## single GaSe sheet on a polar monolayer In2Te3 substrate of the α-In2Se3 structure type, 2×2 on √3×√3 cells, rotated by 30°, the polar layer strained to fit
r2SCAN+rVV10 results
remark: not checked against measurements
biaxial strain of the α-In2Se3-type In2Te3 layer: 0.16 %
magnitude of the electrostatic potential step across a lone α-In2Se3-type In2Te3 layer on this lattice: 1.003 V
biaxial strain of the GaSe layer: 0.00 %